DFT results

Zr3Pt2 (P4/mbm) was studied in r²SCAN, where its unscreened plasma energy of the conduction electrons equals 2.90 eV, its lowest bare plasma energy over all polarisations equals 2.27 eV, its lowest bulk plasmon energy equals 14.20 eV, its plasmonic figure of merit −ε′/ε″ at 633 nm equals 0.30, its α_s (opaque sample) equals 39 % and its luminous transmittance of a 10 nm thick film equals 24 %. Sr4GaAs4 (P42/nmc) was studied in r²SCAN+rVV10, where its unscreened plasma energy of the conduction electrons equals 1.77 eV, its lowest bare plasma energy over all polarisations equals 1.66 eV, its lowest bulk plasmon energy equals 13.09 eV, its α_s (opaque sample) equals 73 %, its luminous transmittance of a 10 nm thick film equals 62 % and its hyperbolic bandwidth equals 0.00 eV. Within r²SCAN, LaCu4Si3 (No. 123) is found to have an unscreened plasma energy of the conduction electrons of 5.57 eV, a lowest bare plasma energy over all polarisations of 4.96 eV, a lowest bulk plasmon energy of 15.13 eV, a plasmonic figure of merit −ε′/ε″ at 633 nm of 0.13, an α_s (opaque sample) of 42 % and a luminous transmittance of a 10 nm thick film of 41 %. Within r²SCAN, Pd5Cu4Ag (No. 123) is found to have an unscreened plasma energy of the conduction electrons of 5.50 eV, a lowest bare plasma energy over all polarisations of 4.73 eV, a plasmonic figure of merit −ε′/ε″ at 633 nm of 0.43, an α_s (opaque sample) of 36 %, a luminous transmittance of a 10 nm thick film of 27 % and a hyperbolic bandwidth of 0.00 eV. Sr2AlGe2 (No. 12) was studied in r²SCAN, where its unscreened plasma energy of the conduction electrons equals 2.41 eV, its lowest bare plasma energy over all polarisations equals 1.99 eV, its lowest bulk plasmon energy equals 12.45 eV, its α_s (opaque sample) equals 57 %, its luminous transmittance of a 10 nm thick film equals 31 % and its hyperbolic bandwidth equals 0.00 eV. Y2CoC (No. 71) was studied in r²SCAN+rVV10, where its unscreened plasma energy of the conduction electrons equals 2.60 eV, its lowest bare plasma energy over all polarisations equals 1.11 eV, its lowest bulk plasmon energy equals 7.38 eV, its plasmonic figure of merit −ε′/ε″ at 633 nm equals 0.01, its α_s (opaque sample) equals 50 % and its luminous transmittance of a 10 nm thick film equals 34 %. Within r²SCAN, MgNb5Ru6 (Immm) is found to have an unscreened plasma energy of the conduction electrons of 2.74 eV, a lowest bare plasma energy over all polarisations of 2.69 eV, a lowest bulk plasmon energy of 23.00 eV, an α_s (opaque sample) of 39 %, a luminous transmittance of a 10 nm thick film of 12 % and a hyperbolic bandwidth of 0.00 eV. Within r²SCAN, Ti4RhIr3 (No. 139) is found to have an unscreened plasma energy of the conduction electrons of 5.30 eV, a lowest bare plasma energy over all polarisations of 4.74 eV, a lowest bulk plasmon energy of 13.23 eV, an α_s (opaque sample) of 42 %, a luminous transmittance of a 10 nm thick film of 15 % and a hyperbolic bandwidth of 0.00 eV. Within r²SCAN, Sr3Ir2Ga9 (No. 71) is found to have an unscreened plasma energy of the conduction electrons of 3.28 eV, a lowest bare plasma energy over all polarisations of 2.32 eV, a lowest bulk plasmon energy of 13.41 eV, a plasmonic figure of merit −ε′/ε″ at 633 nm of 0.04, an α_s (opaque sample) of 43 % and a luminous transmittance of a 10 nm thick film of 26 %. Within r²SCAN, Ca3Zn8 (No. 71) is found to have an unscreened plasma energy of the conduction electrons of 5.99 eV, a lowest bare plasma energy over all polarisations of 5.09 eV, a lowest bulk plasmon energy of 11.36 eV, a plasmonic figure of merit −ε′/ε″ at 633 nm of 1.7, an α_s (opaque sample) of 21 % and a luminous transmittance of a 10 nm thick film of 41 %. ScMg5Ag4 (No. 123) was studied in r²SCAN, where its unscreened plasma energy of the conduction electrons equals 6.15 eV, its lowest bare plasma energy over all polarisations equals 6.03 eV, its lowest bulk plasmon energy equals 8.95 eV, its plasmonic figure of merit −ε′/ε″ at 633 nm equals 0.75, its α_s (opaque sample) equals 23 % and its luminous transmittance of a 10 nm thick film equals 25 %. Within r²SCAN, TlMnSeF2 (No. 123) is found to have an unscreened plasma energy of the conduction electrons of 5.13 eV, a lowest bare plasma energy over all polarisations of 0.15 eV, a lowest bulk plasmon energy of 3.62 eV, an onset of interband transitions of 0.75 eV, a width of the transparent window on the high-energy side of the plasmon of 0.00 eV and an α_s (opaque sample) of 49 %. Mg2Cu2Al3 (C2/m) was studied in r²SCAN, where its unscreened plasma energy of the conduction electrons equals 6.63 eV, its lowest bare plasma energy over all polarisations equals 5.97 eV, its lowest bulk plasmon energy equals 14.38 eV, its plasmonic figure of merit −ε′/ε″ at 633 nm equals 0.29, its α_s (opaque sample) equals 29 % and its luminous transmittance of a 10 nm thick film equals 16 %. PtCuZnAl (No. 216) was studied in r²SCAN, where its unscreened plasma energy of the conduction electrons equals 8.52 eV, its lowest bulk plasmon energy equals 2.45 eV, its width of the transparent window on the high-energy side of the plasmon equals 0.00 eV, its plasmonic figure of merit −ε′/ε″ at 633 nm equals 4.4, its α_s (opaque sample) equals 23 % and its luminous transmittance of a 10 nm thick film equals 66 %. Within r²SCAN+rVV10, In2GaTe4 (No. 121) is found to have an unscreened plasma energy of the conduction electrons of 3.04 eV, a lowest bare plasma energy over all polarisations of 2.12 eV, a lowest bulk plasmon energy of 14.41 eV, an onset of interband transitions of 0.58 eV, an α_s (opaque sample) of 69 % and a luminous transmittance of a 10 nm thick film of 50 %. EuAuSb (No. 194) was studied in r²SCAN+rVV10, where its unscreened plasma energy of the conduction electrons equals 1.58 eV, its lowest bare plasma energy over all polarisations equals 0.71 eV, its lowest bulk plasmon energy equals 12.22 eV, its α_s (opaque sample) equals 55 %, its luminous transmittance of a 10 nm thick film equals 20 % and its hyperbolic bandwidth equals 0.00 eV. Within r²SCAN, MgNiSn2 (No. 65) is found to have an unscreened plasma energy of the conduction electrons of 4.97 eV, a lowest bare plasma energy over all polarisations of 3.76 eV, a lowest bulk plasmon energy of 13.81 eV, an α_s (opaque sample) of 40 %, a luminous transmittance of a 10 nm thick film of 19 % and a hyperbolic bandwidth of 0.01 eV. Sc3HfAu4 (No. 166) was studied in r²SCAN, where its unscreened plasma energy of the conduction electrons equals 4.75 eV, its lowest bare plasma energy over all polarisations equals 4.62 eV, its lowest bulk plasmon energy equals 12.15 eV, its plasmonic figure of merit −ε′/ε″ at 633 nm equals 0.35, its α_s (opaque sample) equals 43 % and its luminous transmittance of a 10 nm thick film equals 55 %. LaIrPdGe2 (No. 129) was studied in r²SCAN, where its unscreened plasma energy of the conduction electrons equals 4.16 eV, its lowest bare plasma energy over all polarisations equals 2.59 eV, its lowest bulk plasmon energy equals 13.61 eV, its plasmonic figure of merit −ε′/ε″ at 633 nm equals 0.12, its α_s (opaque sample) equals 46 % and its luminous transmittance of a 10 nm thick film equals 32 %. Within r²SCAN+rVV10, BaAu3As3 (Pm-3n) is found to have an unscreened plasma energy of the conduction electrons of 3.12 eV, a lowest bulk plasmon energy of 10.60 eV, an α_s (opaque sample) of 50 %, a luminous transmittance of a 10 nm thick film of 24 % and a mean imaginary part of the interband dielectric function from 800 to 2500 nm of 15. La3Cu2In (No. 123) was studied in r²SCAN, where its unscreened plasma energy of the conduction electrons equals 4.14 eV, its lowest bulk plasmon energy equals 11.26 eV, its plasmonic figure of merit −ε′/ε″ at 633 nm equals 0.04, its α_s (opaque sample) equals 40 %, its luminous transmittance of a 10 nm thick film equals 24 % and its hyperbolic bandwidth equals 0.00 eV. Within r²SCAN, La5PtAg2 (No. 55) is found to have an unscreened plasma energy of the conduction electrons of 2.14 eV, a lowest bare plasma energy over all polarisations of 1.59 eV, a lowest bulk plasmon energy of 11.11 eV, a plasmonic figure of merit −ε′/ε″ at 633 nm of 0.54, an α_s (opaque sample) of 38 % and a luminous transmittance of a 10 nm thick film of 31 %. Within r²SCAN, AgInGa11 (No. 12) is found to have an unscreened plasma energy of the conduction electrons of 6.67 eV, a lowest bare plasma energy over all polarisations of 6.18 eV, a lowest bulk plasmon energy of 13.16 eV, a plasmonic figure of merit −ε′/ε″ at 633 nm of 1.6, an α_s (opaque sample) of 14 % and a luminous transmittance of a 10 nm thick film of 10 %. Cu10Sn3 (P63/m) was studied in r²SCAN, where its unscreened plasma energy of the conduction electrons equals 6.10 eV, its lowest bare plasma energy over all polarisations equals 5.69 eV, its plasmonic figure of merit −ε′/ε″ at 633 nm equals 0.78, its α_s (opaque sample) equals 31 %, its luminous transmittance of a 10 nm thick film equals 25 % and its mean imaginary part of the interband dielectric function from 800 to 2500 nm equals 28.